Q: What does PBEsol on HSE06 geometries give for the model's 17 Zn atoms bonded to four O in the amorphous InGa3Zn2O8 in a stack of a-Al2O3/a-InGa3Zn2O8 stack (remark: atoms' shifts narrowly missed their lab check; one small model of the interface)?
A: The mean initial-state Zn 2p binding energy shift relative to the average in the amorphous InGa3Zn2O8 interior is -0.05 eV, the min. initial-state Zn 2p CLS (vs. a-InGa3Zn2O8 interior average) is -0.69 eV and the maximum initial-state Zn 2p XPS chemical shift, measured from the mean peak position inside the amorphous InGa3Zn2O8 is 0.47 eV.